Simulation summary

Formula & Symmetry & Case & Functional & Remark & Result \\
\hline
wurtzite AlN with Sr on 12.5% of the cation sites and Sn on 12.5% of the cation sites & - & stress-free, one quasi-random Al36Sr6Sn6N48 cell & PBEsol & - & open-circuit longitudinal sound velocity along the c axis 8.28 km s⁻¹ \\
(101) surface of α-cristobalite SiO2 with 4.9 NH2 groups per nm² & - & band of the scissor of NH2 bonded to Si (4 modes per cell) at the reacting site after the step N-H* + HfCl4 → N-HfCl3* + HCl, 1.6 nm² surface cell & r2SCAN+rVV10 & such values missed their lab check in r2SCAN+rVV10; one of several forms of this termination; the product may have lower forms & intensity-weighted harmonic frequency ΣI_iω_i/ΣI_i 1584 cm⁻¹; harmonic band position after H → D exchange 1177 cm⁻¹ \\
amorphous InGaZnO4 cooled from the melt at 270 K/ps & - & Zn atom (with a share of the trapped electrons; neighbours O at 1.84 and 1.98 Å; nearest metal Ga at 2.45 Å; 1.33 Å from the defect) at an O vacancy (charge 0; the missing O was bonded to 1 In, 1 Ga and 1 Zn; nearest metals Zn at 1.3 Å, Ga at 2.0 Å, In at 2.4 Å, Ga at 3.2 Å and Ga at 3.5 Å) & r2SCAN ΔSCF & not checked against measurements; a learned potential made the glass & zinc 2p core-level binding energy minus its mean value in the film without defects 0.28 eV \\
Ge(100)-(2×1) with one SH and one H on each dimer (SH all on the same side of the row) and adsorbed SiCl4 & - & adsorbed as the whole molecule, 0.78 per square nanometre & r2SCAN+rVV10 & not checked against measurements & adsorption energy, defined as E(adsorbate/surface) − E(surface) − E(free adsorbate) -0.31 eV \\
Ti vacancy in a stack of monoclinic HfO2(010) between TiN(001) electrodes & - & within the electrode, d = 4.2 Å from interface 1, site with 6 N bonds, 9.4×10¹³ cm^-2 & r2SCAN & one site in one model; not checked against measurements & formation energy at the electrode's Fermi level (against hcp Ti) 3.33 eV \\
TiN (100), bare & - & reaction RuCp2 → C10H9Ru* + H* (by C-H scission, with the H going to the surface's N; RuCp2 = bis(cyclopentadienyl)ruthenium) at a full inhibitor layer of ethanol (bound by EtOH → C2H5O* + ½ H2; 6.7 per nm²), surface cell area 1.78 nm², p = 10 Pa & transition-state theory on rev-vdW-DF2//r2SCAN+rVV10 & not checked against measurements; from a constrained structure, not a true saddle; the final products' energy is unknown; with estimated vibrations & log10 of the net rate per site in s⁻¹ at 150 °C, for this reaction in the absence of competing ones -46.5; log10 of the net rate per site in s⁻¹ at 250 °C, for this reaction in the absence of competing ones -37.6; log10 of the net rate per site in s⁻¹ at 350 °C, for this reaction in the absence of competing ones -31.5 \\
Nb2O5 glass & - & one Ne atom, min.-energy site, 1 cell, d(center–nearest atom) = 2.61 Å in pristine glass, min. contact d(Ne···O) = 2.67 Å & r2SCAN on r2SCAN+rVV10 geometries & not checked against measurements; a learned potential made the glass & incorporation energy relative to the isolated gas species (negative if bound) 0.04 eV \\
aqueous conversion of [Y(C3H2O4)(H2O)5]⁺ (capped trigonal prismatic, singlet, ligand bound by 2 carboxyl O) to [Y(C3H2O4)(H2O)7]⁺ (square antiprismatic, singlet, ligand bound by 1 carboxyl O) & - & balanced by liquid water; ligand, in any protonation state: malonate & LC-ωPBE-D3(BJ)/SMD//B3LYP-D4 with no outer waters & not checked against measurements & standard free energy change ΔG° at 25 °C 23.4 kJ/mol \\
w-BeO with a 180° domain wall on (10-10) & - & zigzag-type domain wall, IDB* configuration, strained biaxially by +4% transverse to the polar axis & r2SCAN+rVV10 & not checked against measurements; small changes of the gap are unreliable & theoretical VBM–CBM gap (of a single domain, on the supercell's k-mesh) 7.7 eV; theoretical VBM–CBM gap (with the walls, on the supercell's k-mesh) 7.6 eV; ΔE_VBM relative to a single domain 0.05 eV; CBO relative to a single domain -0.04 eV \\
(2×1)-reconstructed Si(100) surface with one Si–OH and one Si–H per dimer, all Si–OH on the same side of the row & - & surface Si atom (bonded to H and 2 Si, and to C of the adsorbate; 1.5 Å below the adsorbate-free surface's top heavy atom) beside reacted hexafluorobutadiene (split into C4F5 (on Si) and F (on Si)), areal coverage of 0.85 per square nanometer & PBEsol ΔSCF on r2SCAN+rVV10 geometries & its lab check passed, but had no case like this; other products may be lower & Si 2p3/2 XPS binding energy referred to the vacuum level of the surface before adsorption and calibrated to a single measured peak 104.24 eV; Si 2p3/2 chemical shift referenced to the substrate's own Si 2p3/2 line 0.53 eV \\
clean monoclinic ZrO2(-111) surface & - & recoil ejection of O from the surface, T = 0 K, cell area A = 1.33 nm², E_recoil = 10.6 eV, outward and ⊥ surface, outermost O bound to 2 substrate Zr atoms, single trajectory & r2SCAN molecular dynamics & - & maximum restoring force on the O atom 5.80 eV/Å; displacement of O along the outward surface normal at the maximum restoring force 0.80 Å; polar emission angle as the O comes clear of the surface 28 °; tangential kinetic energy of the oxygen atom as it breaks free of the surface 0.30 eV; E_k(slab) when the O gets clear of the surface 0.35 eV; largest substrate-atom displacement u_max at the instant the emitted O gets clear 0.25 Å \\
Si dangling bond with three Si back-bonds near the SiO2/Si0.75Ge0.25(001) interface, the Si0.75Ge0.25 strained to Si & - & 0.8 Å into the Si0.75Ge0.25 from interface 2, total charge 0, reaction: Si-H → H in one of that atom's back bonds & RPBE + transition-state theory with a kT/h prefactor & one path at one site in one model; the same calculation in HSE06 missed its lab check & log10 of the forward rate constant (s⁻¹) from the ZPE-corrected barrier at 125 °C -7.0; log10 of the forward rate constant (s⁻¹) from the ZPE-corrected barrier at 400 °C 1.4; log10 of the backward rate constant in s⁻¹, including ZPE correction, at 125 °C 10.4; log10 of the backward rate constant in s⁻¹, including ZPE correction, at 400 °C 11.7 \\
a-InZnO (In:Zn = 1:1) & - & O atom (bonded to 1 In and 3 Zn; to 2 In and 3 Zn without the defect; 2.41 Å from the defect) at an O vacancy (charge +2; the missing O was bonded to 2 In and 2 Zn; nearest metals Zn at 2.1 Å, In at 2.3 Å, In at 2.5 Å, Zn at 3.0 Å and Zn at 3.1 Å) & LAK on r2SCAN geometries & such values missed their lab check; a learned potential made the glass; the sign means little, as η is near 1 & electric quadrupole coupling constant C_Q of the O-17 nucleus -1.20 MHz \\
breaking in water of the silicon–oxygen bond of SiF3-OSi(OH)3, a cluster mimicking SiO2, by NH2OH binding through its own oxygen & - & associative attack at 1 molar etchant, with 3 more water molecules included explicitly & r2SCAN-D4/SMD//B3LYP-D4 & this method missed its lab check; a lower path may exist & ΔG‡ at 25 °C (maximum rise in G from the reactants or any prior minimum) 40.3 kJ/mol; log10 of the reaction rate per bond in 1/s from the Eyring equation at 25 °C with 1 M etchant 5.7 \\
OH-terminated amorphous TiO2 (4.1 OH nm⁻²) & - & tetrakis(dimethylamido)hafnium adsorbed on a full inhibitor layer of acetic acid (bound by AcOH + OH* → C2H3O2* + H2O; 4.1 per nm²), surface cell area 1.46 nm², p = 10 Pa & transition-state theory on rev-vdW-DF2//r2SCAN+rVV10 & not checked against measurements; one patch of a glass that a learned potential made; with estimated vibrations & log10 of the equilibrium site occupancy (fraction of sites) by the intact molecule at 250 °C, neglecting reactions -11.3 \\
B-substituted GaN in the zinc blende structure, with a B cation site fraction of 16.7% & - & unstressed, disorder represented by a single Ga40B8N48 quasirandom cell & PBEsol & not checked against measurements & relative energy with respect to the wurtzite phase 9.6 meV per formula unit \\
4H-polytype SiC, (0001) surface with bilayer steps, remaining dangling bonds terminated by H & - & reaction SiH3Cl(g) → SiH3* + Cl* (dissociative adsorption; SiH3 goes to the C atom and Cl to the Si atom) at an atom of a step's edge and a top atom bonded to it (bare C and bare Si), 2.62 nm² supercell & RPBE//r2SCAN+rVV10 & not checked against measurements & reactant adsorption energy (negative if bound) 0.02 eV; reaction energy ΔE, separated reactants → product -1.71 eV \\
gas-phase reaction InCl2(NEt2) → InCl(NEt2) + Cl & - & - & ωB97M-V//PBE0-D3(BJ) & not checked against measurements & bond dissociation energy at 298 K (as an enthalpy) 365.7 kJ/mol; reaction Gibbs free energy at 298 K and 1 bar 322 kJ/mol; reaction Gibbs free energy at 500 K and 1 bar 293 kJ/mol; reaction Gibbs free energy at 700 K and 1 bar 263 kJ/mol \\
a-InGaZnO (In:Ga:Zn = 1:1:4) & - & Zn atom (bonded to 4 O; to 5 O without the defect; 3.33 Å from the defect) at an O vacancy (charge +2; the missing O was bonded to 4 Zn; nearest metals Zn at 2.0 Å, Zn at 2.1 Å, Zn at 2.2 Å, Zn at 2.8 Å and Zn at 3.3 Å) & LAK on r2SCAN geometries & such values missed their lab check; a learned potential made the glass & C_Q(⁶⁷Zn) 46.5 MHz \\
gas-phase dissociative ionization e⁻ + SiEt(OMe)2 → SiEt(OMe) + OCH3⁺ (rearranged) + 2 e⁻ & - & - & PBE0-D3(BJ)//ωB97X-D3(BJ) & not checked against measurements & thermodynamic threshold energy at 0 K 10.68 eV \\
Pca21-phase Hf0.5Zr0.5O2 doped with 12.5% Y and 6.25% Ge (cation-site basis) and containing 3.12% compensating O vacancies (O-site basis) & - & unstressed, disorder represented by a single Hf13Zr13Y4Ge2O62 quasirandom cell & r2SCAN+rVV10 & - & effective coordination number of yttrium 6.8; average first-shell bond length of Y 2.283 Å; effective coordination number of hafnium 6.4; average first-shell bond length of Hf 2.120 Å; effective coordination number of zirconium 6.4; average first-shell bond length of Zr 2.138 Å \\
bare Pt(111) versus amorphous HfO2 with 6.7 OH per nm² & - & initial uptake of tetrakis(dimethylamido)hafnium after the inhibitor butanethiol (100 Pa; a full layer wherever it stays), precursor at 10 Pa & transition-state theory on rev-vdW-DF2//r2SCAN+rVV10 (no better than guessing on published processes) & this method missed its lab check on sticking probabilities; first steps on ideal surfaces, not a film's selectivity; one patch of a glass that a learned potential made; the limits are for a further step that takes 1 s or no time; this approach missed its lab check on selectivity; uptake on HfO2 may be too low; uptake on Pt(111) is rough & lower bound on log10 of the ratio of uptake rates, Pt(111) to HfO2, at 150 °C -35.0; lower bound on log10 of the ratio of uptake rates, Pt(111) to HfO2, at 250 °C -30.0; upper limit of the log10 uptake-rate ratio Pt(111)/HfO2 at 150 °C -25.7; upper limit of the log10 uptake-rate ratio Pt(111)/HfO2 at 250 °C -20.6 \\
HfO2/SiO2/Si(110) & - & O atom (bonded to 2 Si at 1.64 Å with an angle of 129°; 3.0 Å from the defect's centre; 1.5 Å into the amorphous SiO2 from the Si/SiO2 interface at the channel's upper face) at a Si dangling bond (backed by three Si, a centre of the Pb family) (charge 0; spin moment 1 μB; 0.9 Å into the Si from the Si/SiO2 interface at the channel's upper face) in a stack & HSE06 & one small model of the interface & net charge on O from ground-state IAO population analysis -0.92 e \\
second intermediate in the aqueous oxidation of the Si-Si bond of SiH(SiH3)F-SiH3 (a cluster model of silicon) by HO2⁻ & - & 3 further explicit waters, etchant at 1 mol/L, multistep oxidation; at this point: with the bond whole & ωB97M-V/SMD//B3LYP-D4 & - & Wiberg index of the scissile Si–Si bond to the leaving group 0.97; IAO-derived charge of the silicon center 0.57 e; IAO atomic charge on the departing Si atom 0.61 e \\
trisilylamine adsorbed on Si0.5Ge0.5(100)-(2×1), with one Cl on each dimer atom & - & coverage 0.82 per nm², reacted: split into Si3NH8Cl (with Cl from the surface, unbound) and H (on Ge), 1 Si-H bond opened & ωB97M-V//r2SCAN+rVV10 & not checked against measurements; one random arrangement of the alloy; other products may be lower & E_ads for reactive adsorption from the gas phase (negative if exothermic) -0.92 eV \\
gaseous IrF3 & - & - & PBE0-D3(BJ) & - & open-shell broken-symmetry singlet energy relative to the triplet 34.4 kJ/mol \\
Σ5 (110)/(7-10)[001] asymmetric tilt grain boundary in bcc W & - & - & r2SCAN & - & d_min(W-W) 2.57 Å \\
C on Si's site near the interface of nitrided SiO2 on 4H-SiC(11-20) & - & 0.9 Å into the 4H-SiC from interface 2, at a site bonded to 1 C + 2 N + 1 O & HSE06 & one site in one model; shallow levels aren't counted & stable charge state across the 4H-SiC band gap 0.00 e \\
Al3Sc & Pm-3m & Co migration by the vacancy mechanism, on Al's site, paired with a vacancy of Al & optB86b-vdW on r2SCAN geometries & - & local magnetic moment on Co in the transition state 0.35 μ_B \\
isolated Cd⁰–Te⁰ atom pair & - & lowest state identified, spin-unrestricted SCF & scalar-relativistic r2SCAN & - & net unpaired electron count at an internuclear distance of 1.5 Å 0.00; net unpaired electron count at an internuclear distance of 1.6 Å 0.00; net unpaired electron count at an internuclear distance of 1.8 Å 0.00; net unpaired electron count at an internuclear distance of 2 Å 0.00; net unpaired electron count at an internuclear distance of 2.2 Å 0.00; net unpaired electron count at an internuclear distance of 2.4 Å 0.00 \\
BaPdAs2 & Cmcm & r2SCAN structure, axes c < a < b & r2SCAN & - & ballistic-limit conductance per cross-sectional area, current crossing the (001) plane 0.395 ×10¹⁵ S/m²; ballistic-limit conductance per cross-sectional area, current crossing the (100) plane 0.328 ×10¹⁵ S/m²; ballistic-limit conductance per cross-sectional area, current crossing the (010) plane 0.152 ×10¹⁵ S/m²; ballistic-limit conductance per cross-sectional area, current crossing the (110) plane 0.320 ×10¹⁵ S/m²; ballistic-limit conductance per cross-sectional area, current crossing the (101) plane 0.390 ×10¹⁵ S/m²; ballistic-limit conductance per cross-sectional area, current crossing the (011) plane 0.387 ×10¹⁵ S/m² \\
β-Si3N4 & P63/m & C on Si's site, charge 0, atom: N with 1 C at 1.52 Å and 2 Si at 1.76 to 1.77 Å, 1.5 Å from the defect & r2SCAN ΔSCF & such values missed their lab check & N 1s XPS chemical shift vs. the equivalent site in the defect-free crystal 0.54 eV; N 1s BE shift referenced to the mean over N sites in the pristine host 0.24 eV; initial-state term of ΔE_B(N 1s) (defective minus perfect crystal, same site) 0.73 eV; final-state term of the N 1s CLS (referenced to the equivalent site in the defect-free bulk) -0.19 eV \\